Simulation summary

Within r2SCAN, the titanium cobalt antimonide Ti₄CoSb₂ (#140) is found to have a volume of 18.4 Å³ per atom.
Within r2SCAN, Ti6Nb5Au (Immm) is found to have a volume of 17.2 Å³ per atom.